Calculated properties

amorphous InGaZnO₄ generated with a cooling rate of 3 K/ps, Ga atom (neighbours O at 1.81, 1.82 and 1.86 Å; H at 1.61 Å; nearest metal Zn at 2.98 Å; 1.61 Å from the defect) at an O vacancy holding one H (charge +1; as H on metal; the missing O was bonded to 2 Ga and 1 Zn; nearest metals Ga at 1.7 Å, Zn at 1.8 Å, Ga at 2.1 Å, Zn at 3.6 Å and In at 3.6 Å) / LAK on r2SCAN geometries (remark: such values missed their lab check; a learned potential made the glass; includes a lasting rearrangement of the glass) / C_Q(⁷¹Ga) -10.0 MHz / ηQ 0.75